Compound  Space group  System  Method  Remark  Result
InGa2PSb2  I-4m2, #119  -  r²SCAN  -  lowest Γ-point phonon frequency excluding acoustic modes (imaginary reported as negative) 44.08 cm⁻¹; Tr(κ_L)/3 at 300 K 9.955 W m-1 K-1; lattice thermal conductivity κ_⊥ (normal to c) at 300 K 11.08 W m-1 K-1; κ_l,avg (300 K, no isotope scattering) 10.06 W m-1 K-1
monteponite (cadmium(II) oxide)  -  -0.8% biaxial strain in the (001) plane  HSE  -  lowest Γ-point phonon frequency excluding acoustic modes (imaginary reported as negative) 221.9 cm⁻¹
ordered TiS1.25Te0.75  P3m1, #156  -1.2% uniaxial strain along [11-20]  r2SCAN+D3(BJ)  -  lowest Γ-point phonon frequency excluding acoustic modes (imaginary reported as negative) 15.92 cm⁻¹
Mg3Zr2  R-3m, #166  +3% biaxial strain in the (0001) plane, other dimensions held  PET-MAD-S 1.6 (machine-learned potential)  -  lowest Γ-point phonon frequency excluding acoustic modes (imaginary reported as negative) 57.70 cm⁻¹
CsK2ScP2O8  P-3m1, #164  -  GGA-PBEsol  -  lowest Γ-point phonon frequency excluding acoustic modes (imaginary reported as negative) 53.41 cm⁻¹
RbHO  Cmc21, #36  -  GGA-PBEsol  -  lowest Γ-point phonon frequency excluding acoustic modes (imaginary reported as negative) 66.76 cm⁻¹; relative permittivity ε_r (electronic contribution, averaged over directions) 2.717; direction-averaged n(0) 1.648
BaTa2As2O11  R-3m, #166  +2.4% biaxial strain in the (11-20) plane  GGA-PBEsol  -  lowest Γ-point phonon frequency excluding acoustic modes (imaginary reported as negative) -75.93 cm⁻¹; relative permittivity ε_r (electronic contribution, averaged over directions) 3.896; direction-averaged n(0) 1.974
CuGa3Sb2Te2  P-4m2  -  r²SCAN  -  lowest Γ-point phonon frequency excluding acoustic modes (imaginary reported as negative) 48.62 cm⁻¹; Tr(κ_L)/3 at 300 K 15.74 W m-1 K-1; lattice thermal conductivity κ_⊥ (normal to c) at 300 K 16.87 W m-1 K-1; κ_l,avg (300 K, no isotope scattering) 16.12 W m-1 K-1
KNaOsO4  I-4, #82  -  HSE  -  lowest Γ-point phonon frequency excluding acoustic modes (imaginary reported as negative) 94.69 cm⁻¹
AgSi  Immm  -  HSEsol  -  lowest Γ-point phonon frequency excluding acoustic modes (imaginary reported as negative) 23.94 cm⁻¹
Y2Rh2In  Immm, #71  -  r²SCAN  -  lowest Γ-point phonon frequency excluding acoustic modes (imaginary reported as negative) 83.46 cm⁻¹
Ag3AuO2  R-3m, #166  -  MACE-MPA-0 (machine-learned potential)  -  lowest Γ-point phonon frequency excluding acoustic modes (imaginary reported as negative) 11.86 cm⁻¹
Ga4PAs2Bi  Amm2, #38  -  r²SCAN  -  lowest Γ-point phonon frequency excluding acoustic modes (imaginary reported as negative) 33.73 cm⁻¹; Tr(κ_L)/3 at 300 K 12.69 W m-1 K-1; κ_l,avg (300 K, no isotope scattering) 12.86 W m-1 K-1
Ti3Ir2Ga3  P-62m  -  r²SCAN  -  lowest Γ-point phonon frequency excluding acoustic modes (imaginary reported as negative) 107.0 cm⁻¹
VCo  P21/m, #11  -  r²SCAN  -  lowest Γ-point phonon frequency excluding acoustic modes (imaginary reported as negative) 127.9 cm⁻¹
Mn2OsSi  F-43m, #216  -  r²SCAN  not the ground state; doubtful: the run may have ended in a false, metastable or unconverged electronic or spin state  lowest Γ-point phonon frequency excluding acoustic modes (imaginary reported as negative) 161.9 cm⁻¹
HfW4S10  C2/m, #12  -  rVV10  -  lowest Γ-point phonon frequency excluding acoustic modes (imaginary reported as negative) 43.96 cm⁻¹
lutetium niobate  P21/c, #14  -  r2SCAN+D3(BJ)-ATM  -  lowest Γ-point phonon frequency excluding acoustic modes (imaginary reported as negative) -131.2 cm⁻¹; relative permittivity ε_r (electronic contribution, averaged over directions) 5.093; direction-averaged n(0) 2.257
B4NPAs2  Pm, #6  -  MACE-MPA-0 (machine-learned potential)  -  lowest Γ-point phonon frequency excluding acoustic modes (imaginary reported as negative) 144.2 cm⁻¹
SrNiAuGa  R3m, #160  -  GGA-PBEsol  -  lowest Γ-point phonon frequency excluding acoustic modes (imaginary reported as negative) 76.22 cm⁻¹
ordered Cd0.75Zn0.25S  Amm2, #38  -  GGA-PBEsol  -  lowest Γ-point phonon frequency excluding acoustic modes (imaginary reported as negative) 42.21 cm⁻¹; Tr(κ_L)/3 at 300 K 9.103 W m-1 K-1; κ_l,avg (300 K, no isotope scattering) 9.483 W m-1 K-1
Hf2ZrSe4Te2  P3m1, #156  -  r2SCAN+rVV10  -  lowest Γ-point phonon frequency excluding acoustic modes (imaginary reported as negative) 17.49 cm⁻¹
SnSi3  Pmmn  -1.5% biaxial strain in the (010) plane  GFN1-xTB (tight binding)  -  lowest Γ-point phonon frequency excluding acoustic modes (imaginary reported as negative) 55.87 cm⁻¹
Ca2Cu3  P-3m1  -  HISS  -  lowest Γ-point phonon frequency excluding acoustic modes (imaginary reported as negative) 80.04 cm⁻¹
TiGeSi2O8  Immm  +1.6% biaxial strain in the (001) plane  GGA-PBEsol  -  lowest Γ-point phonon frequency excluding acoustic modes (imaginary reported as negative) 115.1 cm⁻¹; relative permittivity ε_r (electronic contribution, averaged over directions) 4.901; direction-averaged n(0) 2.214
Ba2TlSbO6  I4/m  -  HSE12s+SOC  -  lowest Γ-point phonon frequency excluding acoustic modes (imaginary reported as negative) 38.76 cm⁻¹
YZrP2  R-3m  -  optB88-vdW  -  lowest Γ-point phonon frequency excluding acoustic modes (imaginary reported as negative) 139.3 cm⁻¹
WRh2Al  P4/mmm  -  HSE  -  lowest Γ-point phonon frequency excluding acoustic modes (imaginary reported as negative) 139.9 cm⁻¹
RbTcF6  Fm-3m  -  GGA-PBEsol  -  lowest Γ-point phonon frequency excluding acoustic modes (imaginary reported as negative) 13.82 cm⁻¹
GeAs  I4mm  -  r²SCAN  -  lowest Γ-point phonon frequency excluding acoustic modes (imaginary reported as negative) 154.7 cm⁻¹; e-ph resistivity at 300 K (I ∥ ab) 6.263 μΩ cm; ρ_c (phonon-limited, 300 K) 59.98 μΩ cm; λ 0.453; electronic MFP λ_e (T = 300 K) 13.59 nm
Ag3BiS4  I-42m  -  r²SCAN  -  lowest Γ-point phonon frequency excluding acoustic modes (imaginary reported as negative) 31.86 cm⁻¹
WRhCu2  P4/mmm, #123  -  HISS  doubtful: it relaxed to a cell whose proportions differ from the given one's by over 8%  lowest Γ-point phonon frequency excluding acoustic modes (imaginary reported as negative) 102.1 cm⁻¹